Crystal & System & Theory & r(Br–Hf) of the bond to the substrate prior to the kick [angstrom] & q(Br) of the kicked atom (Bader partitioning, before recoil) [e] & Average Bader charge on the bonded Hf neighbours prior to recoil [e] \\
\hline
hydroxylated monoclinic HfO2(001), with 7.6 bridging OH per nm², then modified (OH replaced by Br: 0.9 per nm²) & recoil ejection of Br from the surface, Br recoil perpendicular to and away from the surface, outermost site, 1 Br–Hf surface bond, cell area 1.06 nm², 0 K & r2SCAN meta-GGA & 2.81 & -0.71 & 2.63 \\